First-principles data

Crystal & System & Method & Remark & W 4f7/2 core-level binding energy (CLBE, Fermi-level reference, aligned to one measured peak) [eV] & W 4f7/2 CLS relative to the substrate component [eV] \\
\hline
clean W(110) & surface W atom (bonded to 10 W, and to S of the adsorbate; level with the adsorbate-free surface's top heavy atom; one of 3 alike) beside reacted SOCl2 (split into S (on W), O (on W) and 2 × Cl (on W)), adsorbate coverage of 0.88 per nm² & RPBE ΔSCF on r2SCAN+rVV10 geometries & its lab check passed, but had no case like this; other products may be lower & 31.26 & -0.13 \\